Ag9InAl2 intermetallic (P4/mmm)
functional: r2SCAN
mean Bader basin volume (Ag): 18.2 Å³
mean Bader basin volume (In): 18.2 Å³
mean Bader basin volume (Al): 12.0 Å³

strontium calcium iridium nitride (SrCaIr2N2) (P-4m2)
functional: r2SCAN
electrons per atom (filled shells, Ir 5d): 7.7
band centre from the Fermi level (filled shells, Ir 5d): -2.58 eV
electrons per atom (filled shells, N 2p): 4.3
band centre from the Fermi level (filled shells, N 2p): -5.01 eV

ZrHfAsP (P6_3mc)
functional: r2SCAN
permittivity at 633 nm (ε1): 3.4
permittivity at 633 nm (ε2): 17

PtTeSe4 (C2/m)
functional: r2SCAN+rVV10 shifted to the HSE06 gap
refractive index at long wavelengths: 4.60
electronic permittivity: 21.1
refractive index at 589 nm: 5.12
birefringence at long wavelengths: 0.471
birefringence at 589 nm: 0.628
onset of direct absorption at 1 per μm: 0.69 eV